Calculated properties

Pt8Ag in No. 162, interstitial B (B_i) by r2SCAN => single-atom boron binding energy in the host 0.76 eV, relaxation volume of one B interstitial 9.4 Å³, change in total magnetization of the cell upon insertion of one B atom 0.00 Bohr magnetons
Ta3Ga2N in No. 213, interstitial B (B_i) by r2SCAN => single-atom boron binding energy in the host -3.06 eV, relaxation volume of one B interstitial 10.5 Å³, change in total magnetization of the cell upon insertion of one B atom 0.00 Bohr magnetons
RbFe2P2 in I4/mmm, interstitial B by r2SCAN (remark: may include the filling of a band) => single-atom boron binding energy in the host -1.73 eV
MnFeCo6 in No. 38, interstitial B (B_i) by r2SCAN => single-atom boron binding energy in the host -1.18 eV, relaxation volume of one B interstitial 8.3 Å³, change in total magnetization of the cell upon insertion of one B atom -0.97 Bohr magnetons
Pt3Cu in No. 65, interstitial B (B_i) by MS2 => single-atom boron binding energy in the host -0.32 eV, relaxation volume of one B interstitial 9.7 Å³, change in total magnetization of the cell upon insertion of one B atom 0.00 Bohr magnetons
In3Te2 in No. 166, interstitial B (B_i) by r2SCAN+rVV10 => single-atom boron binding energy in the host -2.49 eV, relaxation volume of one B interstitial 12.5 Å³, change in total magnetization of the cell upon insertion of one B atom 0.00 Bohr magnetons
SrNb4O6 in No. 123, interstitial B (B_i) by r2SCAN => single-atom boron binding energy in the host -0.06 eV, relaxation volume of one B interstitial 8.7 Å³, change in total magnetization of the cell upon insertion of one B atom 0.00 Bohr magnetons
Sn5Te7 in C2/m, interstitial B by r2SCAN+rVV10 => single-atom boron binding energy in the host -1.15 eV, relaxation volume of one B interstitial 30.8 Å³, change in total magnetization of the cell upon insertion of one B atom 0.00 Bohr magnetons
ScNi4Ge2 in No. 136, interstitial B (B_i) by r2SCAN => single-atom boron binding energy in the host -0.84 eV, relaxation volume of one B interstitial 11.3 Å³, change in total magnetization of the cell upon insertion of one B atom 0.00 Bohr magnetons
Y4ZnSi3 in No. 25, interstitial B (B_i) by r2SCAN => single-atom boron binding energy in the host -1.20 eV, relaxation volume of one B interstitial 4.1 Å³, change in total magnetization of the cell upon insertion of one B atom -0.33 Bohr magnetons
orthorhombic Ag3Sn, interstitial B (B_i) by r2SCAN => single-atom boron binding energy in the host -2.56 eV, relaxation volume of one B interstitial 11.7 Å³, change in total magnetization of the cell upon insertion of one B atom 0.00 Bohr magnetons
Co4Ni15Ge in No. 123, interstitial B (B_i) by r2SCAN => single-atom boron binding energy in the host -0.37 eV, relaxation volume of one B interstitial 8.4 Å³, change in total magnetization of the cell upon insertion of one B atom -2.24 Bohr magnetons
Al4Si in No. 87, interstitial B (B_i) by r2SCAN => single-atom boron binding energy in the host -1.25 eV, relaxation volume of one B interstitial 15.1 Å³, change in total magnetization of the cell upon insertion of one B atom 0.00 Bohr magnetons
Fe7InN2 in No. 225, interstitial B (B_i) by r2SCAN => single-atom boron binding energy in the host -1.38 eV, relaxation volume of one B interstitial 4.2 Å³, change in total magnetization of the cell upon insertion of one B atom -1.94 Bohr magnetons
barium metasilicate in No. 19, interstitial B (B_i) by r2SCAN (remark: with the framework broken) => single-atom boron binding energy in the host -3.33 eV
Nb3AlC in No. 63, interstitial B (B_i) by r2SCAN => single-atom boron binding energy in the host -0.79 eV, relaxation volume of one B interstitial 9.0 Å³, change in total magnetization of the cell upon insertion of one B atom 0.00 Bohr magnetons